Sc<sub>2</sub>PdAg(110) surface (P4/mmm, No. 123), 7.0 Å thick film; DFT (r2SCAN); work function: 3.5 eV